Computed values

At the SG4 level, Pb3Sc2O6 in I4/mmm, tetragonal shows a lowest optical phonon at the zone centre (negative if imaginary) of -86.22 cm⁻¹.